DFT results

ICl (space group P21/c) | r2SCAN+rVV10 | m*h,b: 2.4 m_e | hole effective mass mh* at 3° from [100]: 4.0 m_e | mh* (3° from c*): 9.1 m_e
beta-Ni2As2O7 (space group C2/m) | r2SCAN+U | mh* (30° from c*): 6.6 m_e | m*h,b: 7.0 m_e | hole effective mass mh* at 30° from [100]: 9.9 m_e
δ-ZnAu2(CN)4 | r²SCAN | a-axis hole effective mass: 0.54 m_e | m*h,b: 3.8 m_e
monoclinic BaAgBiTe3 (space group P21/m) | r2SCAN+rVV10 | m*h,b: 0.33 m_e | a-axis hole effective mass: 4.5 m_e | hole effective mass perpendicular to the ab plane: 45 m_e
trigonal Cs3RbAu2H6 (space group P-3m1) | r2SCAN+rVV10 | hole effective mass mh* in the (001) plane: 0.74 m_e | m*h,∥c: 1.2 m_e
hexagonal TlScS2 (space group P63/mmc) | r²SCAN | hole effective mass mh* in the (001) plane: 0.81 m_e | m*h,∥c: 0.18 m_e
trigonal Cs3SmSb2O6 (space group P-3m1) | r²SCAN | hole effective mass mh* in the (001) plane: 1.1 m_e | m*h,∥c: 1.8 m_e
orthorhombic Nb3O7Cl (space group Pnma) | r²SCAN | m*h,∥c: 4.1 m_e | m*h,b: 6.8 m_e | a-axis hole effective mass: 9.6 m_e
orthorhombic Rb2KAlP2 (space group Ibam) | r2SCAN+rVV10 | m*h,∥c: 0.69 m_e | a-axis hole effective mass: 0.98 m_e | m*h,b: 12 m_e
Na2Sm2Ti3O10 (space group I4/mmm) | r²SCAN | hole effective mass mh* in the (001) plane: 2.0 m_e | m*h,∥c: 36 m_e
hexagonal Na3Ca4(PO4)3(TeO3) (space group P63) | r²SCAN | m*h,∥c: 21 m_e
orthorhombic C8H20Cl4O6Tc (space group Fdd2) | r2SCAN+rVV10 | m*h,∥c: 5.2 m_e | a-axis hole effective mass: 25 m_e
Li3AgZr2S6 (space group C2/m) | r²SCAN | m*h,∥c: 0.39 m_e | m*h,b: 1.1 m_e | effective mass of holes normal to the (100) plane: 22 m_e
C6H2K2N2O4 (space group Pnma) | r2SCAN+rVV10 | m*h,b: 3.7 m_e | m*h,∥c: 14 m_e | a-axis hole effective mass: 40 m_e
triclinic C20H16Br2CuN8S2 (space group P-1) | r2SCAN+rVV10 | hole effective mass along a direction 6° from [110]: 9.1 m_e
SrCu2Se2 (space group Pnma) | r²SCAN | m*h,b: 0.27 m_e | a-axis hole effective mass: 2.4 m_e | m*h,∥c: 2.4 m_e
BaTh(PO4)2 (space group C2) | r²SCAN | m*h,b: 2.4 m_e | hole effective mass along a direction 21° from [10−1]: 3.8 m_e | hole effective mass along a direction 16° from [101]: 11 m_e
monoclinic CuZn2F6 (space group P21/c) | r²SCAN | mh* (4° from c*): 38 m_e
trigonal CsNiRhF6 (space group P312) | r2SCAN+U | m*h,∥c: 47 m_e
orthorhombic Pr2NiO4 (space group Cmce) | r2SCAN+U | a-axis hole effective mass: 0.57 m_e | m*h,∥c: 0.91 m_e
monoclinic Sm5V2O12 (space group C2/m) | r2SCAN+U | m*h,b: 3.8 m_e | hole effective mass at 2° from the c axis: 50 m_e
tetragonal Sr3Sc2O5Br2 (space group I4/mmm) | r2SCAN+rVV10 | hole effective mass mh* in the (001) plane: 1.3 m_e
tetragonal Ba2In2O5 (space group P4/mmm) | r²SCAN | hole effective mass mh* in the (001) plane: 0.60 m_e
monoclinic KAg2GaF6 (space group P21/c) | r²SCAN | m*h,b: 5.7 m_e | mh* (7° from a*): 9.3 m_e | hole effective mass at 7° from the c axis: 40 m_e